Within HSE06, Zn(Al) in SrNi3Al2 in P6/mmm, no. 191 (1 in 12) is found to have a density of electronic states g(E) within roughly 0.4 eV on either side of the Fermi level of 0.280 states/eV per atom.
H(i)⁰ in Sr2In2Al in C2/m, no. 12 (30-atom cell) was studied in HSE06, where its density of electronic states g(E) within roughly 0.4 eV on either side of the Fermi level equals 0.393 states/eV per atom.
Al substituting for Co in CoPdNi2 in P4/mmm (1 in 8) was studied in GGA-PBEsol, where its density of electronic states g(E) within roughly 0.4 eV on either side of the Fermi level equals 1.200 states/eV per atom, its spin polarization near the Fermi level equals -54.66 %, its net μ_spin per cell equals 22.92 μ_B and its largest on-site spin moment equals 1.817 μ_B.
N(i)⁰ in HfCo2NiSi5 in P3m1, no. 156 (36-atom cell) was studied in optB86b-vdW, where its density of electronic states g(E) within roughly 0.4 eV on either side of the Fermi level equals 0.393 states/eV per atom.
B(C) in V4C2PS in P-6m2, no. 187 (1 in 8) was studied in HSE06, where its density of electronic states g(E) within roughly 0.4 eV on either side of the Fermi level equals 0.382 states/eV per atom.
Within HSE06, Ni(Mn) in manganese aluminum in P4/mmm, no. 123 (6.25% Ni) is found to have a density of electronic states g(E) within roughly 0.4 eV on either side of the Fermi level of 0.327 states/eV per atom, a spin polarization near the Fermi level of -39.47 %, a net μ_spin per cell of 54.18 μ_B and a largest on-site spin moment of 4.016 μ_B.
ordered Ba0.5Sr0.5RhCoSn2 in Imma, no. 74 was studied in r²SCAN, where its density of electronic states g(E) within roughly 0.4 eV on either side of the Fermi level equals 0.775 states/eV per atom and its energy relative to the composition-weighted average of BaRhCoSn2 and SrRhCoSn2 in their P4/nmm forms equals 2.740 meV/atom.
Within r2SCAN+SOC, Cd(Al) (next to 6 Al and 8 Ni) in PtNi2CuAl4 in P4mm, no. 99 (1 in 16) is found to have a density of electronic states g(E) within roughly 0.4 eV on either side of the Fermi level of 0.344 states/eV per atom.
Within r2SCAN+rVV10, a neutral N interstitial in La3Ni2N3P2 in I4/mmm (50-atom cell) is found to have a density of electronic states g(E) within roughly 0.4 eV on either side of the Fermi level of 0.296 states/eV per atom.
Within r2SCAN+SOC, TaNb14Mo in P4/mmm, no. 123 is found to have a density of electronic states g(E) within roughly 0.4 eV on either side of the Fermi level of 1.307 states/eV per atom.
Cr(Nb) in HfNb2Mo in P4/mmm, no. 123 (1 in 16) was studied in HSE12s, where its density of electronic states g(E) within roughly 0.4 eV on either side of the Fermi level equals 0.958 states/eV per atom.
Mn(Mo) in TiTa2Mo6 in P-31m, no. 162 (1 in 18) was studied in HSE06, where its density of electronic states g(E) within roughly 0.4 eV on either side of the Fermi level equals 0.519 states/eV per atom.
In substituting for Cr in Cr3Si in Pm-3n (1 in 24) was studied in r2SCAN+rVV10, where its density of electronic states g(E) within roughly 0.4 eV on either side of the Fermi level equals 0.692 states/eV per atom.
Within revTPSS, Ir5Rh3 in P4/mmm is found to have a density of electronic states g(E) within roughly 0.4 eV on either side of the Fermi level of 1.103 states/eV per atom.
C(N) (next to 1 Mo and 5 Nb) in Nb3MoN4 in Amm2, no. 38 (12.5% C) was studied in AM05, where its density of electronic states g(E) within roughly 0.4 eV on either side of the Fermi level equals 0.157 states/eV per atom.
Nb4AlB in P4/mcc, no. 124 was studied in GGA-PBEsol, where its density of electronic states g(E) within roughly 0.4 eV on either side of the Fermi level equals 0.575 states/eV per atom.